PET-OMAD-S (machine-learned potential) run on InRhCu10 (Cm) finished: Voigt–Reuss–Hill shear modulus = 45.89 GPa, Young's modulus (Voigt–Reuss–Hill average) = 125.0 GPa, highest phonon frequency at q = 0 for the cell used in the calculation = 283.4 cm⁻¹, enthalpy of mixing ΔH_mix from the Amm2 end members RhCu5 and InCu5 = -47.98 meV per atom, Poisson's ratio (Voigt–Reuss–Hill average) = 0.362, longitudinal wave velocity of the polycrystalline aggregate = 4.711 km s⁻¹
TASK run on Rb2PoBr6 (Fm-3m) finished: hole eff. mass (directional harmonic avg.) = 2.293 m_e
DFT-LDA run on ZrNb2N (P4/nmm), (100) face, 8.2 Å film finished: density of states N(E) averaged over approximately EF ± 0.2 eV = 0.880 states/eV per atom
HSE06 hybrid DFT run on Be2CuGaTe4 (I-42m), substitutional Se on the Te site (Se_Te), 1 in 16 (remark: doubtful: it includes the strain energy of another functional's geometry) finished: energy of substitution = -0.46 eV
DFT-LDA run on ordered ZrSe0.75Te1.25 (Pm), ultrathin sheet, 1 layer (remark: doubtful) finished: work function Φ = 5.03 eV
BEEF-vdW run on Pd2Au2AgCu2 (C2/m), (001) surface, 17.7 Å film finished: density of states N(E) averaged over approximately EF ± 0.2 eV = 0.307 states/eV per atom
r2SCAN meta-GGA run on hP16-tungsten triboride, substitutional N on the B site (N_B), 1 in 36 finished: density of states N(E) averaged over approximately EF ± 0.4 eV = 0.162 states/eV per atom
DFT-LDA run on Mg4Au5Al (P4/mmm), (110) face, 9.2 Å film finished: density of states N(E) averaged over approximately EF ± 0.2 eV = 0.317 states/eV per atom
HSE06+D3 run on ordered GaSe0.5S0.5 (Pmn2_1), ultrathin sheet, 1 layer finished: computed minimum direct band gap = 3.151 eV
HISS run on La4Zn3Ga (R-3m), (11-20) face, 7.8 Å film finished: computed band gap Eg = 0.00 eV
HSE06 hybrid DFT run on SrRuNiSi2 (I-4m2), (100) face, 6.0 Å film finished: computed band gap Eg = 0.00 eV
N12 run on GeBi4Se7 (P-3m1), substitutional Sn on the Bi site (Sn_Bi) (site 2 of 2), 1 in 12 finished: total spin moment ms of the cell = 0.955 μ_B, largest atomic spin magnetic moment = 0.149 μ_B
PET-MAD-S 1.6 (machine-learned potential) run on Y2InN (Cmcm) (remark: without LO-TO splitting) finished: highest phonon wavenumber at q = 0 (without LO–TO splitting) = 366 cm⁻¹
optB88-vdW run on Mg3Au12In (P4/mmm), substitutional Ga on the Au site (Ga_Au) (site 4 of 5), 1 in 24 (remark: doubtful: it includes the strain energy of another functional's geometry) finished: energy of substitution = 0.18 eV
HSE06 hybrid DFT run on reidite (ZrSiO4) (I41/a) finished: computed largest energy gap near the Fermi level = 5.996 eV, computed gap between the highest occupied and lowest unoccupied levels = 5.996 eV [measured: ZrSiO4 (phase not stated): band gap = 6.5 eV]
r2SCAN meta-GGA run on MgGa2SnO6 (P-3m1), neutral Ga on the Mg site (Ga_Mg), 40-atom cell, from the pure elements finished: E_form = 1.87 eV